DFT results

When KP<sub>2</sub>Pt<sub>2</sub>Y in Pmm2, no. 25 is calculated with PBE, the mean atomic volume is 20.9 Å^3/atom.

We ran rSCAN on Mg3Zn5O8 in P3m1 (P3m1 order with 12% unlike pairs) and found that its computed VBM–CBM gap is 1.63 eV.